Formula, Space group, System, Theory, Mean distance to the nearest neighbour [Å], Shortest distance from Co to its first shell of neighbours [Å], Longest distance from Co to its first shell of neighbours [Å]
Co1 Cu1, "P-6m2, no. 187", "+2% uniaxial deformation along [11-20], cell otherwise fixed", DFT (PBEsol), 2.473, 2.473, 2.542